Calculated properties

* amorphous InGaZnO4 of low density (5.53 g/cm³), Zn atom (neighbours O at 1.89 and 1.93 Å; H at 1.68 and 1.75 Å; nearest metal Ga at 3.15 Å; 1.68 Å from the defect) at an O vacancy holding two H (charge +1; as two H on metals; the missing O was bonded to 1 Ga and 2 Zn; nearest metals Zn at 1.8 Å, Ga at 2.2 Å, Zn at 2.5 Å, Zn at 3.3 Å and Ga at 3.7 Å): LAK on r2SCAN geometries (remark: a learned potential made the glass; the structure isn't a minimum in HSE06; the isotropic part lacks core polarization; this form is never the stable one in HSE06) A_iso(⁶⁷Zn) -49.0 MHz, zinc-67 principal hyperfine parameter A of smallest magnitude -38.8 MHz, principal ⁶⁷Zn hyperfine coupling constant of intermediate magnitude -45.2 MHz, largest-magnitude principal value of the ⁶⁷Zn hyperfine tensor -63.1 MHz
* a-SiO2 with 4.1 OH/nm², etch step (*O)2SiF2 + HF(g) → (*O)SiF3 + *OH (HF breaking the Si-O back bond, with a neighbouring group of the surface as the proton's relay; once the site has reacted with 1 HF), Si site with initial d(Si–F) = 1.57, 1.58 Å and d(Si–O) = 1.59, 1.61 Å, 1.45 nm² supercell: r2SCAN+rVV10 (remark: one patch of a glass that a learned potential made; one site of one small amorphous model; the surface is metastable, as it has a lower form) net Bader charge on the reacting Si atom at the saddle point 3.39 e, net Bader charge on the reacting F atom at the saddle point -0.87 e
* clean (0001) surface of ruthenium, surface Ru atom (bonded to 9 Ru, and to C of the adsorbate; 0.1 Å above the adsorbate-free surface's top heavy atom) beside the adsorbed product of the step Cu(acac)2 → Cu(acac)* + acac*, surface coverage 0.99 nm⁻²: RPBE ΔSCF on r2SCAN+rVV10 geometries (remark: its lab check passed, but had no case like this; the product may have lower forms) Fermi-referenced Ru 3d5/2 XPS binding energy calibrated to a single measured peak 279.74 eV, Ru 3d5/2 chemical shift referenced to the substrate's own Ru 3d5/2 line -0.25 eV
* bare monoclinic HfO2(-111) substrate, ordered monolayer of the thiol C6HF5S (R-SH → RS* + H*, R = pentafluorophenyl, H* on a surface anion), 2.29 molecules/nm², 1 per cell: rev-vdW-DF2 mean number of surface anchoring bonds 3 per molecule, average distance from the adsorbate's S to the surface Hf atoms it is bonded to 2.76 angstrom, length of the bond between the molecule's fluorine atom and the surface hafnium atom 2.73 angstrom